DFT results

DFT (r2SCAN) gives Pb$_2$TiTcO$_6$ (Pc) a calculated band gap of 1.31 eV.
HSEsol predicts that Na3Cu3P2 (R-3m) has a calculated band gap of 0.98 eV.